First-principles data

We ran r²SCAN on a free-standing 0.6 nm diameter [110] nanowire of TaAs (space group I41md) (8 atoms per repeat, as Ta4As4, 300 K, current along the wire) (remark: not checked against measurements; partly reconstructed from the ideal cut) and found that its ballistic conductance is 3.00 G₀, its ballistic conductance per cross-sectional area is 0.814 ×10¹⁵ S/m², its ratio to the bulk's ballistic conductance per area is 18.6 and its ratio to the bulk's conductivity (at the same constant relaxation time) is 32.8. We ran r²SCAN-D4//ωB97X-D3(BJ) on the gas-phase ion-pair formation e⁻ + PtCl4 → PtCl3⁺ + Cl⁻ + e⁻ (remark: not checked against measurements) and found that its thermochemical threshold energy at 0 K is 8.33 eV. We ran r²SCAN ΔSCF on a Ga atom (neighbours O at 1.85, 1.89, 1.92, 1.95 and 2.28 Å; nearest metal Zn at 3.05 Å) in In-Ga-Zn oxide (amorphous, 2:1:1 metal atomic ratio) (non-defective cell, melt-quench realization 4) (remark: not checked against measurements; a learned potential made the glass) and found that its core-level Ga 2p binding-energy shift (relative to its element's mean in the defect-free film) is 0.20 eV. When the Al vacancy on Au-terminated fluorite AuAl2(100) (lowest-energy termination, no surface reconstruction) is calculated with r²SCAN (remark: not checked against measurements; its lowest form is 2 × Al vacancy plus Al adatom; a lower form of the defect may exist; this ideal face wouldn't be stable in equilibrium), the effective formation energy (against the bulk, stoichiometric crystal at 300 °C) is 0.28 eV. We ran TASK on r²SCAN geometries on SnO2 (P42/mnm) with S on 3.12% of the O sites (1.7×10²¹ cm⁻³) (periodic array of neutral dopants, at the undoped r2SCAN lattice, site symmetry m, no spin-orbit coupling) (remark: not checked against measurements; another form is close in energy, and other methods may prefer it) and found that its dopant scattering potential for electrons (rms matrix element times cell volume, between states 0.82 Å⁻¹ apart and 1.90 eV from the band edge) is 3 eV Å³. We ran r²SCAN+rVV10 on Ga-doped wurtzite Al0.75Sc0.25N with Ga on 16.7% of cation sites ((0001) layer biaxially strained by -1%, one quasi-random Al28Sc12Ga8N48 structure, one polar domain) and found that its clamped-ion piezoelectric constant e33 is -0.66 C/m², its internal-strain part of the piezoelectric constant e33 is 2.39 C/m² and its clamped-ion elastic constant C33 is 406 GPa. When Zn-doped monoclinic Hf0.5Zr0.5O2 (P21/c) with Zn on 3.12% of cation sites and charge-compensating vacancies on 1.56% of O sites (no applied stress, one SQS realization with cell contents Zr16Hf15ZnO63) is calculated with HSE06 on r²SCAN+rVV10 geometries (remark: not checked against measurements), the energy relative to the polar Pca21 phase is -65.5 meV per formula unit. When the perovskite compound CaHfO3 (biaxially strained (111) film, ε = 0%, space group P21/c, pseudo-cubic frame with a ≤ b ≤ c) is calculated with DFT-LDA (remark: not checked against measurements), the lattice constant a is 3.916 Å, the lattice constant b is 3.963 Å, the lattice constant c is 3.963 Å, the volume per formula unit is 61.49 Å³, the mean bond angle at the anions that join octahedra is 145.3 degrees and the largest deviation of a cell angle from 90° is 0.7 degrees. We ran transition-state theory on r²SCAN+rVV10 on the reaction AsH3(g) + H* → AsH2* + H2(g) (exchange with a surface group; the two bonds swap partners) at a surface Ge atom next to Ge on H-passivated Si(001)-(2×1) (A = 2.36 nm² per surface cell) (remark: not checked against measurements) and found that its log10 of the rate of crossing the barrier in s⁻¹ (from the gas at 1 Torr, per free site, 400 °C) is -9.8, its log10 of the rate of crossing the barrier in s⁻¹ (from the gas at 1 Torr, per free site, 600 °C) is -6.7, its log10 of the rate of crossing the barrier in s⁻¹ (from the gas at 1 Torr, per free site, 800 °C) is -4.8 and its log10 of the rate of crossing the barrier in s⁻¹ (from the gas at 1 Torr, per free site, 1000 °C) is -3.4. We ran RPBE on rescaled r²SCAN geometries on an isolated [100] nanowire with a diameter of 1.26 nm, made of Mo (space group Im-3m) (25 atoms per unit cell, T = 300 K, transport along the wire axis) (remark: not checked against measurements) and found that its ballistic conductance is 23.0 G₀, its ballistic conductance per cross-sectional area is 1.41 ×10¹⁵ S/m², its ratio to the bulk's ballistic conductance per area is 1.13 and its ratio to the bulk's conductivity (at the same constant relaxation time) is 0.746. When AlB2-type ScB2 (space group P6/mmm) (r2SCAN-optimized geometry) is calculated with LAK, the ballistic conductance per area (across the (0001) plane) is 0.641 ×10¹⁵ S/m², the ballistic conductance per area (across the (10-10) plane) is 0.717 ×10¹⁵ S/m², the ballistic conductance per area (across the (11-20) plane) is 0.713 ×10¹⁵ S/m² and the ballistic conductance per area (across the (10-11) plane) is 0.697 ×10¹⁵ S/m². When the reaction O-H* + (O)2Ti(OiPr)2* → (O)3Ti(OiPr)* + iPrOH (later ligand exchange; following O-H* + Ti(OiPr)4 → O-Ti(OiPr)3* + iPrOH and then O-H* + O-Ti(OiPr)3* → (O)2Ti(OiPr)2* + iPrOH; the grafted Ti is bonded to two O of the surface) on hydroxylated anatase-phase TiO2 (001), terminal OH site density 4.7 per nm² (A = 1.28 nm² per surface cell) is calculated with HSE06-D3(BJ)//r²SCAN+rVV10 (remark: r2SCAN+rVV10 missed its lab check on barriers; may be largely strain), the activation barrier is 0.53 eV, the reverse barrier (from the adsorbed products) is 0.11 eV and the overall barrier (largest rise from any state to a later one, desorption included) is 1.17 eV. When the gas-phase dissociative ionization e⁻ + InMe(NMe3) → InMe + NMe3⁺ + 2 e⁻ is calculated with PBE0-D3(BJ)//ωB97X-D3(BJ) (remark: not checked against measurements), the thermochemical threshold energy at 0 K is 8.03 eV. When Ni(CH2CHCH2)(CH2CCH2)* → Ni(CH2CHCH2)* + CH2CCH2* over Ni-terminated δ-Ni2Si (100) (b < a < c) is calculated with RPBE//rev-vdW-DF2 (remark: this method puts whole depositions too far uphill), the reaction energy (each species adsorbed separately) is -0.01 eV. We ran scalar-relativistic MP2 on a pair of neutral Ge and Pd atoms in vacuum (lowest state found, referenced to the free atoms) (remark: not checked against measurements) and found that its interaction energy (1.4 Å apart) is 20.73 eV, its interaction energy (1.5 Å apart) is 11.03 eV, its interaction energy (1.6 Å apart) is 4.937 eV, its interaction energy (1.8 Å apart) is -1.108 eV and its interaction energy (2 Å apart) is -3.015 eV. We ran r²SCAN+rVV10 on the etch step (*Si)2(*SiH)Si(NH2) + H2O(g) → (*Si)2(*SiH)Si(OH) + NH3(g) (H2O replacing NH2) on Si(100)-(2×1), with one NH2 and one H on each dimer, and every NH2 on the same side of the row (1.18 nm² cell) (remark: its k-points omit Γ, so the gap may be too wide) and found that its highest occupied level of the slab (before the step, relative to vacuum) is -4.54 eV, its lowest unoccupied level of the slab (before the step, relative to vacuum) is -3.02 eV, its highest occupied level of the slab (after the step, with any gaseous product gone, relative to vacuum) is -4.65 eV and its lowest unoccupied level of the slab (after the step, with any gaseous product gone, relative to vacuum) is -3.12 eV.